When Co3AgNi4 intermetallic (space group P4/mmm) is calculated with MACE-MPA-0 (machine-learned potential), the minimum optical phonon frequency ω_min at the Γ point (imaginary modes negative) is 69.41 cm-1. When CuGaSeTe (space group R3m) is calculated with r2SCAN+D3(BJ), the minimum optical phonon frequency ω_min at the Γ point (imaginary modes negative) is -46.43 cm-1. We ran PET-OMat-S (machine-learned potential) on Ba2PbBi2 (space group Cmc21) and found that its minimum optical phonon frequency ω_min at the Γ point (imaginary modes negative) is 26.43 cm-1. When Ni2Cu3 intermetallic (space group Immm) is calculated with EAM (force field), the minimum optical phonon frequency ω_min at the Γ point (imaginary modes negative) is 101.1 cm-1. When SnZn3 (space group Pm-3m) is calculated with DFT-LDA, the minimum optical phonon frequency ω_min at the Γ point (imaginary modes negative) is 32.02 cm-1. When Li2AgAsI6 (space group R-3) is calculated with DFT (PBEsol), the minimum optical phonon frequency ω_min at the Γ point (imaginary modes negative) is 42.78 cm-1. When Zr5FeZn4 intermetallic (space group P4/mmm) is calculated with DFT (PBEsol), the minimum optical phonon frequency ω_min at the Γ point (imaginary modes negative) is 40.06 cm-1. We ran MACE-MPA-0 (machine-learned potential) on niobium boride (NbB2) (space group P6/mmm) (lattice parameters set to CrB2 values) and found that its minimum optical phonon frequency ω_min at the Γ point (imaginary modes negative) is 552.9 cm-1. When Sr2Ca2Sb2Te (space group I4/mmm) is calculated with MACE-MPA-0 (machine-learned potential), the minimum optical phonon frequency ω_min at the Γ point (imaginary modes negative) is -34.35 cm-1. We ran PET-OMat-S (machine-learned potential) on WVSiGe3 (space group C2) and found that its minimum optical phonon frequency ω_min at the Γ point (imaginary modes negative) is 107.0 cm-1. We ran WC on an isolated sheet of tungsten sulfide (WS2) (biaxial strain ε∥ = +1%) and found that its minimum optical phonon frequency ω_min at the Γ point (imaginary modes negative) is 289.8 cm-1. We ran PET-OMat-S (machine-learned potential) on potassium tantalum bismuth selenide (K2TaBiSe6) (space group R3) and found that its minimum optical phonon frequency ω_min at the Γ point (imaginary modes negative) is -42.18 cm-1. When Pd2Cu2Sn (space group C2/m) is calculated with PET-OMat-S (machine-learned potential), the minimum optical phonon frequency ω_min at the Γ point (imaginary modes negative) is 94.40 cm-1. When Ti4CoZn3 intermetallic (space group P4/mmm) is calculated with DFT (PBEsol), the minimum optical phonon frequency ω_min at the Γ point (imaginary modes negative) is 70.90 cm-1. When cesium zinc indium chloride (CsZnInCl6) (space group P312) is calculated with SevenNet-0 (machine-learned potential), the minimum optical phonon frequency ω_min at the Γ point (imaginary modes negative) is 44.79 cm-1. We ran MACE-MPA-0 (machine-learned potential) on AgInSeTe (space group R3m) and found that its minimum optical phonon frequency ω_min at the Γ point (imaginary modes negative) is 30.15 cm-1. We ran DFT-LDA on CO2 (space group Pbcn) (at 8 GPa) and found that its minimum optical phonon frequency ω_min at the Γ point (imaginary modes negative) is -82.19 cm-1. When HgBe7S6Se2 (space group P3m1) is calculated with PET-OMat-S (machine-learned potential), the minimum optical phonon frequency ω_min at the Γ point (imaginary modes negative) is 28.58 cm-1. We ran DFT (PBEsol) on CaCoIn intermetallic (space group Pnma) and found that its minimum optical phonon frequency ω_min at the Γ point (imaginary modes negative) is 69.76 cm-1. When silver gold antimonide (Ag2AuSb4) (space group C2/m) is calculated with r2SCAN meta-GGA, the minimum optical phonon frequency ω_min at the Γ point (imaginary modes negative) is 27.52 cm-1. When Co2NiSn intermetallic (space group P4/mmm) (lattice parameters set to Co2NiGa values) is calculated with DFT (PBEsol), the minimum optical phonon frequency ω_min at the Γ point (imaginary modes negative) is 168.3 cm-1. We ran PET-OMat-S (machine-learned potential) on AgNi8In3 (space group R3m) and found that its minimum optical phonon frequency ω_min at the Γ point (imaginary modes negative) is 62.08 cm-1. When mercury lead telluride (Hg3PbTe4) (space group P-43m) is calculated with DFT (PBEsol), the minimum optical phonon frequency ω_min at the Γ point (imaginary modes negative) is 12.16 cm-1. When Cu5Co6Ga intermetallic (space group Cmmm) is calculated with DFT (PBEsol), the minimum optical phonon frequency ω_min at the Γ point (imaginary modes negative) is 132.8 cm-1. We ran SOGGA on La3AsS3 (space group P21/m) and found that its minimum optical phonon frequency ω_min at the Γ point (imaginary modes negative) is 27.25 cm-1. We ran r2SCAN meta-GGA on ordered Hg0.75Mg0.25S (space group Amm2) and found that its minimum optical phonon frequency ω_min at the Γ point (imaginary modes negative) is 16.20 cm-1. When Fe5RuPd4 intermetallic (space group Cmmm) is calculated with MACE-MPA-0 (machine-learned potential), the minimum optical phonon frequency ω_min at the Γ point (imaginary modes negative) is 88.18 cm-1. We ran PET-OMat-S (machine-learned potential) on ordered TiSbTe0.5Se0.5 (space group Imm2) and found that its minimum optical phonon frequency ω_min at the Γ point (imaginary modes negative) is 50.65 cm-1. We ran MACE-MPA-0 (machine-learned potential) on TaAu6Ni2 intermetallic (space group C2/m) and found that its minimum optical phonon frequency ω_min at the Γ point (imaginary modes negative) is 44.16 cm-1. When MnCuNi2Al4 intermetallic (space group P4/mmm) is calculated with DFT (PBEsol), the minimum optical phonon frequency ω_min at the Γ point (imaginary modes negative) is 139.1 cm-1. When AlSbSe2Te (space group P3m1) is calculated with rev-vdW-DF2, the minimum optical phonon frequency ω_min at the Γ point (imaginary modes negative) is 51.23 cm-1. We ran DFT-LDA on ordered W0.5Mo0.5Te2 (space group Amm2) and found that its minimum optical phonon frequency ω_min at the Γ point (imaginary modes negative) is 78.66 cm-1.